DFT results

crystal, symmetry, system, method, average distance from Cs to its 13 nearest neighbors [angstrom], average distance from Rb to its 13 nearest neighbors [angstrom]
CsRbCa2Y2Te6, C2/m, 2 + 2 superlattice, PBE, 4.311, 4.293